Simulation summary

transition-state theory on CCSD(T)//PBE0-D3(BJ) run on the gas-phase reaction VH4 + NH3 → VH3(NH2) + H2 (remark: not checked against measurements; a large T1 diagnostic; the reactants first form a complex; the barrier from the reactants' complex may be much higher; at the collision or kT/h limit) finished: decadic logarithm of the rate per molecule (s⁻¹) at T = 300 °C with 100 Pa of the co-reactant = 7.0, decadic logarithm of the rate per molecule (s⁻¹) at T = 400 °C with 100 Pa of the co-reactant = 6.9
transition-state theory on PBE0-D3(BJ) run on gas-phase reaction Ni(dmap)2 + H2 → NiH(dmap) + Hdmap, dmap: 1-dimethylamino-2-propoxo (remark: not checked against measurements; the saddle lies below the separated products; a ground state's spin is unsure; the products need a change of spin; oxidative addition wasn't searched) finished: decadic logarithm of the rate per molecule (s⁻¹) at T = 200 °C with 100 Pa of the co-reactant = -7.7, decadic logarithm of the rate per molecule (s⁻¹) at T = 300 °C with 100 Pa of the co-reactant = -5.6, decadic logarithm of the rate per molecule (s⁻¹) at T = 400 °C with 100 Pa of the co-reactant = -4.2
transition-state theory on ωB97M(2)//PBE0-D3(BJ) run on gas-phase reaction MoMe6 + H2O → MoMe5(OH) + CH4 (remark: not checked against measurements; the barrier from the reactants' complex may be much higher) finished: decadic logarithm of the rate per molecule (s⁻¹) at T = 200 °C with 100 Pa of the co-reactant = -4.2, decadic logarithm of the rate per molecule (s⁻¹) at T = 300 °C with 100 Pa of the co-reactant = -3.1, decadic logarithm of the rate per molecule (s⁻¹) at T = 400 °C with 100 Pa of the co-reactant = -2.3
transition-state theory on r²SCAN-D4//PBE0-D3(BJ) run on gas-phase reaction Si(OtBu)4 + H2O → Si(OH)(OtBu)3 + tBuOH (remark: not checked against measurements; the barrier from the reactants' complex may be much higher) finished: decadic logarithm of the rate per molecule (s⁻¹) at T = 200 °C with 100 Pa of the co-reactant = -11.3, decadic logarithm of the rate per molecule (s⁻¹) at T = 300 °C with 100 Pa of the co-reactant = -8.9, decadic logarithm of the rate per molecule (s⁻¹) at T = 400 °C with 100 Pa of the co-reactant = -7.2
transition-state theory on ωB97M-V//PBE0-D3(BJ) run on the gas-phase reaction SeBr2 + NH3 → SeBr(NH2) + HBr (remark: not checked against measurements; the barrier from the reactants' complex may be much higher) finished: decadic logarithm of the rate per molecule (s⁻¹) at T = 200 °C with 100 Pa of the co-reactant = -1.5, decadic logarithm of the rate per molecule (s⁻¹) at T = 300 °C with 100 Pa of the co-reactant = -0.8, decadic logarithm of the rate per molecule (s⁻¹) at T = 400 °C with 100 Pa of the co-reactant = -0.4
transition-state theory on PBE0-D3(BJ) run on gas-phase reaction Rh(acac)3 + H2 → RhH(acac)2 + Hacac, acac: acetylacetonato (remark: not checked against measurements; oxidative addition wasn't searched) finished: decadic logarithm of the rate per molecule (s⁻¹) at T = 200 °C with 100 Pa of the co-reactant = -12.2, decadic logarithm of the rate per molecule (s⁻¹) at T = 300 °C with 100 Pa of the co-reactant = -9.0, decadic logarithm of the rate per molecule (s⁻¹) at T = 400 °C with 100 Pa of the co-reactant = -6.9
transition-state theory on CCSD(T)//PBE0-D3(BJ) run on gas-phase reaction Ge2H6 + HF → GeH3F + GeH4 (remark: not checked against measurements; the barrier from the reactants' complex may be much higher) finished: decadic logarithm of the rate per molecule (s⁻¹) at T = 200 °C with 100 Pa of the co-reactant = -17.5, decadic logarithm of the rate per molecule (s⁻¹) at T = 300 °C with 100 Pa of the co-reactant = -13.7, decadic logarithm of the rate per molecule (s⁻¹) at T = 400 °C with 100 Pa of the co-reactant = -11.0
transition-state theory on ωB97M(2)//PBE0-D3(BJ) run on gas-phase reaction Ti(OtBu)4 + HF → TiF(OtBu)3 + tBuOH (remark: not checked against measurements; the reactants first form a complex; the barrier from the reactants' complex may be much higher) finished: decadic logarithm of the rate per molecule (s⁻¹) at T = 200 °C with 100 Pa of the co-reactant = 3.9, decadic logarithm of the rate per molecule (s⁻¹) at T = 300 °C with 100 Pa of the co-reactant = 3.5, decadic logarithm of the rate per molecule (s⁻¹) at T = 400 °C with 100 Pa of the co-reactant = 3.3
transition-state theory on r²SCAN-D4//PBE0-D3(BJ) run on gas-phase reaction La(OEt)3 + NH3 → La(NH2)(OEt)2 + EtOH (remark: not checked against measurements; the saddle lies below the separated products; the reactants first form a complex; the barrier from the reactants' complex may be much higher) finished: decadic logarithm of the rate per molecule (s⁻¹) at T = 200 °C with 100 Pa of the co-reactant = -1.6, decadic logarithm of the rate per molecule (s⁻¹) at T = 300 °C with 100 Pa of the co-reactant = 0.2, decadic logarithm of the rate per molecule (s⁻¹) at T = 400 °C with 100 Pa of the co-reactant = 1.4
transition-state theory on ωB97M(2)//PBE0-D3(BJ) run on gas-phase reaction ZrCp2Me2 + HF → ZrCpMe2F + CpH (remark: not checked against measurements; the barrier from the reactants' complex may be much higher) finished: decadic logarithm of the rate per molecule (s⁻¹) at T = 200 °C with 100 Pa of the co-reactant = -5.5, decadic logarithm of the rate per molecule (s⁻¹) at T = 300 °C with 100 Pa of the co-reactant = -3.9, decadic logarithm of the rate per molecule (s⁻¹) at T = 400 °C with 100 Pa of the co-reactant = -2.9
transition-state theory on PBE0-D3(BJ) run on gas-phase reaction SiHCl3 + NH3 → SiHCl2(NH2) + HCl (remark: not checked against measurements; the barrier from the reactants' complex may be much higher) finished: decadic logarithm of the rate per molecule (s⁻¹) at T = 200 °C with 100 Pa of the co-reactant = -2.4, decadic logarithm of the rate per molecule (s⁻¹) at T = 300 °C with 100 Pa of the co-reactant = -1.5, decadic logarithm of the rate per molecule (s⁻¹) at T = 400 °C with 100 Pa of the co-reactant = -0.9
transition-state theory on ωB97M(2)//PBE0-D3(BJ) run on gas-phase reaction RhCl(CO)2 + H2 → RhH(CO)2 + HCl (remark: not checked against measurements; the saddle lies below the separated products; a lower saddle may have been missed; oxidative addition wasn't searched) finished: decadic logarithm of the rate per molecule (s⁻¹) at T = 200 °C with 100 Pa of the co-reactant = -0.5, decadic logarithm of the rate per molecule (s⁻¹) at T = 300 °C with 100 Pa of the co-reactant = 1.1, decadic logarithm of the rate per molecule (s⁻¹) at T = 400 °C with 100 Pa of the co-reactant = 2.1
transition-state theory on CCSD(T)//PBE0-D3(BJ) run on gas-phase reaction SbI3 + H2O → SbI2(OH) + HI (remark: not checked against measurements; the barrier from the reactants' complex may be much higher) finished: decadic logarithm of the rate per molecule (s⁻¹) at T = 200 °C with 100 Pa of the co-reactant = -4.9, decadic logarithm of the rate per molecule (s⁻¹) at T = 300 °C with 100 Pa of the co-reactant = -3.5, decadic logarithm of the rate per molecule (s⁻¹) at T = 400 °C with 100 Pa of the co-reactant = -2.5
transition-state theory on ωB97M-V//PBE0-D3(BJ) run on gas-phase reaction SiHMe(OEt)2 + H2O → SiHMe(OH)(OEt) + EtOH (remark: not checked against measurements; the barrier from the reactants' complex may be much higher) finished: decadic logarithm of the rate per molecule (s⁻¹) at T = 200 °C with 100 Pa of the co-reactant = -8.6, decadic logarithm of the rate per molecule (s⁻¹) at T = 300 °C with 100 Pa of the co-reactant = -6.8, decadic logarithm of the rate per molecule (s⁻¹) at T = 400 °C with 100 Pa of the co-reactant = -5.5
transition-state theory on r²SCAN-D4//PBE0-D3(BJ) run on gas-phase reaction BiF3 + H2O → BiF2(OH) + HF (remark: not checked against measurements; the saddle lies below the separated products; the barrier from the reactants' complex may be much higher) finished: decadic logarithm of the rate per molecule (s⁻¹) at T = 200 °C with 100 Pa of the co-reactant = 3.0, decadic logarithm of the rate per molecule (s⁻¹) at T = 300 °C with 100 Pa of the co-reactant = 2.9, decadic logarithm of the rate per molecule (s⁻¹) at T = 400 °C with 100 Pa of the co-reactant = 2.9
transition-state theory on r²SCAN-D4//ωB97M-V run on gas-phase reaction RuCpEt(CO)2 + NH3 → RuEt(NH2)(CO)2 + CpH (remark: not checked against measurements; the saddle lies below the separated products; the barrier from the reactants' complex may be much higher) finished: decadic logarithm of the rate per molecule (s⁻¹) at T = 200 °C with 100 Pa of the co-reactant = -12.8, decadic logarithm of the rate per molecule (s⁻¹) at T = 300 °C with 100 Pa of the co-reactant = -10.2, decadic logarithm of the rate per molecule (s⁻¹) at T = 400 °C with 100 Pa of the co-reactant = -8.3